We ran PBE on tetragonal EuCo₂Si₂ (space group I4/mmm) and found that its bulk modulus is 112 GPa.

We ran r²SCAN on cubic K₂ZnMnF₆ (space group Fm-3m) and found that its bulk modulus is 78 GPa.

We ran r²SCAN on monoclinic RuIr₂S₄ (space group C2/m) and found that its bulk modulus is 141 GPa.

We ran r²SCAN on tetragonal SrF₂ (strontium fluoride) (space group P4/nmm) and found that its bulk modulus is 69 GPa. In experiments on SrF2 (Fm-3m), the bulk modulus is 69.1 GPa (isothermal, piston-cylinder compression).

When monoclinic LiYO2 (space group P21/c) is calculated with r²SCAN, the bulk modulus is 112 GPa.

We ran r²SCAN on tetragonal Ti₂Cu₂In (space group I4/mmm) (without spin polarization) and found that its bulk modulus is 126 GPa.

We ran r²SCAN on CaGaSi (space group P-6m2) and found that its bulk modulus is 64 GPa.

We ran r²SCAN on cubic YNi₄Au (space group F-43m) and found that its bulk modulus is 160 GPa.

When orthorhombic Pt₅Sn (space group Cmmm) is calculated with PBE, the bulk modulus is 213 GPa.

We ran r²SCAN on Ta3WMoC4 (space group R3m) and found that its bulk modulus is 327 GPa.

When FeAsO4 (space group P21/c) is calculated with r²SCAN+U, the bulk modulus is 217 GPa.

When trigonal Eu₃Au₂Zn₂Sb₄ (space group P-3m1) is calculated with r²SCAN+rVV10, the bulk modulus is 56 GPa.